compound, symmetry, case, functional, substitution energy [eV]
trigonal Sc₃ZrSn₂N₂, No. 156, "Ti_Zr center, substituted fraction x = 1/4", PBEsol, 0.32